Computed values

According to r2SCAN+rVV10, BaSn2S4 (space group No. 62) has a Sn–S nearest-neighbor distance of 2.38 Å and a Ba–S nearest-neighbor distance of 3.11 Å.
At the r2SCAN+rVV10 shifted to the HSE06 gap level, C24H20Cl2N4 (space group No. 2) shows a n∞ of 1.92, a high-frequency relative permittivity of 3.67, a real part of the complex refractive index at 589 nm of 2.02, a zero-frequency electronic birefringence Δn(0) of 0.668, a Δn(589 nm) of 0.832 and a constringence of 11.
At the r2SCAN meta-GGA level, NiPt3 (space group No. 139) shows a modulus of the Ni atomic spin moment with SO coupling of 0.96 Bohr magnetons, a modulus of the Pt atomic spin moment with SO coupling of 0.31 Bohr magnetons and a total spin magnetic moment with spin-orbit coupling of 1.80 μB per formula unit.
At the r2SCAN meta-GGA level, MgPd8Sb2 (space group No. 71) shows an electron occupation of the 4d subshell per palladium atom of 9.4, a DOS-weighted average of E − EF over occupied Pd 4d states of -2.97 eV, an electron occupation of the 5s subshell per antimony atom of 1.5, a DOS-weighted average of E − EF over occupied Sb 5s states of -10.40 eV, an electron occupation of the 5p subshell per antimony atom of 3.2 and a DOS-weighted average of E − EF over occupied Sb 5p states of -4.64 eV.